Computed values

| Crystal | Symmetry | Case | Method | Result |
|---|---|---|---|---|
| Dy4TiS6 | C2/m | - | r2SCAN meta-GGA | bulk modulus B0 76 GPa |
| Ba3Ir(CN)3 | P6_3/m | - | r2SCAN meta-GGA | total magnetic moment per atom 0.0 μ_B/atom |
| NiMn4S5 | I4/m | - | r²SCAN+rVV10 | electron effective mass m* 5.42 m0 |
| LiMn2Ni2P12 | Cm | no spin | r2SCAN meta-GGA | volume per atom 14 Å³/atom |
| BaSrH3 | Pm-3m | - | BEEF-vdW | lowest zone-centre optical mode frequency -230 cm⁻¹; maximum phonon frequency ω_max at the Gamma point (no NAC) 1182 cm⁻¹ |
| CaTaB4 | P6/mmm | - | DFT (PBEsol) | formation enthalpy -0.6 eV atom⁻¹ |
| CsNbN2 | Fd-3m | - | r²SCAN+rVV10 | volume per atom 22 Å³/atom |
| Be4IBrF6 | C2 | - | r2SCAN meta-GGA | crystal density 2.91 g cm⁻³; formation energy ΔEcp relative to the most competing phases 28 meV per atom; cohesive energy of the solid 4.75 eV atom⁻¹ |
| CsMgP | P4/nmm | - | DD-r²SCANH with spin-orbit coupling | offset of the lowest direct gap above the band gap computed with DD-r²SCANH 0.04 eV |
| Co2AsS3 | P2_1 | - | DFT (PBEsol) | volume per atom 13 Å³/atom |
| LaPdHg | P-62m | - | linear response in PBEsol | electron-phonon coupling constant λ 0.47 |
| In2Te2Se | Cc | - | r2SCAN meta-GGA | volume per atom 35 Å³/atom |
| KSrGaH6 | F-43m | - | r²SCAN+rVV10 | crystal density 2.41 g cm⁻³; formation energy ΔEcp relative to the most competing phases 252 meV per atom; cohesive energy of the solid 2.36 eV atom⁻¹ |
| CaMg(PO4)F | C2/c | - | HSE06 hybrid DFT | theoretical minimum direct energy gap 7.69 eV |
| LiIr | P-6m2 | - | DFT (PBEsol) | crystal density 12.59 g cm⁻³; electronic density of states at the Fermi level N(EF) 0.55 per eV per atom |
| Zn2MoO4Br2 | C2 | - | HSE06 hybrid DFT | theoretical Eg 5.0 eV |
| LiReN2 | R3m | - | r2SCAN meta-GGA | formation enthalpy -0.7 eV atom⁻¹ |
| BaLaAgCl6 | P3 | - | r²SCAN+rVV10 | total magnetic moment per atom 0.0 μ_B/atom |
| Sr4N2IF | R-3m | - | r²SCAN, of the electrons alone, at long wavelengths | refractive index 2.173; birefringence Δn 0.080 |
| In2Pb4Sn | I4/mmm | - | anisotropic Eliashberg theory in PBEsol | Tc (aniso. Eliashberg) 5.2 K |
| LuN6 | P6_3/m | - | r2SCAN meta-GGA | lowest zone-centre optical mode frequency 81 cm⁻¹; maximum phonon frequency ω_max at the Gamma point (no NAC) 2037 cm⁻¹ |
| AgI3 | Cm | - | HSE06 hybrid DFT | theoretical minimum direct energy gap 0.75 eV |
| SnGeI4 | P2_1 | - | HSE06+D3 | volume per atom 37 Å³/atom |
| RhNbO4 | I4_1md | - | r2SCAN meta-GGA | ε∞ 8.65 |